Calculated properties

Q: What does DFT (LDA) give for tetragonal GeBiGaSe4 (I-4m2) (remark: without LO-TO splitting)?
A: The highest phonon wavenumber at q = 0 (without LO–TO splitting) is 168 cm^-1.

Task: estimate the rigid-ion Morse (force field) result for orthorhombic ordered Sn0.5Si0.5O2 (Fmmm) (remark: without LO-TO splitting).
Answer: highest phonon wavenumber at q = 0 (without LO–TO splitting) 1006 cm^-1

Q: What does DFT (PBEsol) give for cotunnite-type barium dihydride (+1.2% uniaxial strain parallel to [100]) (remark: without LO-TO splitting)?
A: The highest phonon wavenumber at q = 0 (without LO–TO splitting) is 968 cm^-1.

Q: What does DFT (PBE) give for tetragonal RhNiAl2 (P4/mmm) ((001) plane strained biaxially by -3.6%) (remark: without LO-TO splitting)?
A: The highest phonon wavenumber at q = 0 (without LO–TO splitting) is 364 cm^-1.